Compound & Space group & Functional & Remark & Magnetization M [μB per atom] \\
\hline
Cr$_{2}$CoB$_{2}$ & Immm, No. 71 & DFT-r2SCAN & - & 0.00 \\
NiFe$_{2}$F$_{6}$ & P4$_{2}$/mnm, No. 136 & r2SCAN+U & - & 0.00 \\
Ni2Hg15O3 & C2/m & DFT-r2SCAN & the magnetic order is undecided & 0.00 \\
LaPd$_{2}$Al$_{3}$ & C2/m, No. 12 & DFT-r2SCAN & - & 0.00 \\
GdRh$_{2}$Si & R-3m, No. 166 & DFT-r2SCAN & the magnetic order is undecided & 1.79 \\
SrIr$_{2}$In$_{2}$ & I4/mmm, No. 139 & DFT-r2SCAN & - & 0.00 \\
Cs2NiVCl6 & Fm-3m & r2SCAN+rVV10 & - & 0.50 \\
Tl$_{2}$HgI$_{4}$ & Pbam, No. 55 & r2SCAN+rVV10 & - & 0.00 \\